Simulation summary

According to SOGGA11, a Mg_Sc[0] center (site 2 of 2) in MgSc4Ag5 [P4/mmm] (40-atom cell) has a density of electronic states g(E) within roughly 0.4 eV on either side of the Fermi level of 0.756 states/eV per atom.

According to LAK, Nb2V4MoMn [Cmmm] has a density of electronic states g(E) within roughly 0.4 eV on either side of the Fermi level of 0.991 states/eV per atom.

According to DFT (PBEsol), RhNi2Si3 [P4/mmm] has a density of electronic states g(E) within roughly 0.4 eV on either side of the Fermi level of 0.505 states/eV per atom.

At the r2SCAN meta-GGA level, a Vac_Si[0] center (next to 1 Ir and 8 Ni) in IrNi3Si2 [Pmc2_1] (24-atom cell) shows a density of electronic states g(E) within roughly 0.4 eV on either side of the Fermi level of 0.630 states/eV per atom.

According to DFT (PBEsol), a N_O center in AgSO4 [I-4] (1 in 16) has a density of electronic states g(E) within roughly 0.4 eV on either side of the Fermi level of 0.317 states/eV per atom.

According to DFT (PBEsol), an As_O center in rhombohedral BaBiO3 (1 in 18) has a density of electronic states g(E) within roughly 0.4 eV on either side of the Fermi level of 0.084 states/eV per atom.

At the r²SCAN+D3(BJ) level, a Bi_In center in In3Te4 [P-43m] (1 in 12) shows a density of electronic states g(E) within roughly 0.4 eV on either side of the Fermi level of 0.331 states/eV per atom.

According to OFR2, an Ag_V center in C15 Laves phase TaV2 (1 in 16) has a density of electronic states g(E) within roughly 0.4 eV on either side of the Fermi level of 0.869 states/eV per atom.